DFT results

Ba₃NiIr₂O₉ (barium nickel iridium oxide) in P6₃/mmc, hexagonal, (101̄1) surface plane, Ba₂O₆ termination above Ir and, on the other side, BaO termination above Ni by r2SCAN meta-GGA → surface energy averaged over both terminations 0.86 J m⁻², isotropic part of the mean tensile surface stress 0.6 N/m
Pr-Mn-Sn compound Pr₃Mn₄Sn₄ in Immm, orthorhombic, (0 0 1) surface plane, Pr termination above 2 Mn and, on the other side, PrSn₂ termination above Pr by r2SCAN meta-GGA → surface energy averaged over both terminations 1.17 J m⁻², isotropic part of the mean tensile surface stress 1.1 N/m
HfCoSi (hafnium cobalt silicide) in Pnma, orthorhombic, (1 0 0) surface plane, 2 Hf termination above Co and, on the other side, Co termination above Si by r2SCAN meta-GGA → surface energy averaged over both terminations 2.58 J m⁻², isotropic part of the mean tensile surface stress 2.7 N/m
Sc-Ag-In compound ScAg₂In in Fm3̄m, cubic, (1 1 1) surface plane, Ag termination above In and, on the other side, Sc termination above Ag by r2SCAN meta-GGA → surface energy averaged over both terminations 1.28 J m⁻², isotropic part of the mean tensile surface stress 1.0 N/m
Sr₂Al₆O₁₁ (strontium aluminum oxide) in Pnnm, orthorhombic, (0 1 0) surface plane, SrO₂ termination above Sr and, on the other side, O termination above Al₂O₂ by r2SCAN meta-GGA → surface energy averaged over both terminations 1.61 J m⁻², filled surface-state level above E_v 0.16 eV, depth of empty surface states below the conduction band minimum 1.08 eV, isotropic part of the mean tensile surface stress 0.0 N/m
C15 ScIr₂, (1 1 0) surface plane, ScIr termination above Ir and, on the other side, Ir termination above ScIr by r2SCAN meta-GGA → surface energy averaged over both terminations 2.27 J m⁻², isotropic part of the mean tensile surface stress 2.3 N/m
ordered IrGe₀.₇₅Si₀.₂₅ in Pm, monoclinic, (1 0 0) surface plane, Ge termination above 2 Ir and Ge and, on the other side, Ge termination above 2 Ir and Si by r2SCAN meta-GGA → surface energy averaged over both terminations 2.19 J m⁻², isotropic part of the mean tensile surface stress 2.5 N/m
Zr3TiBi2 in Immm, (101) surface, ending in half a plane of Bi over Zr by r2SCAN meta-GGA → surface energy averaged over both terminations 1.35 J m⁻², isotropic part of the mean tensile surface stress 1.3 N/m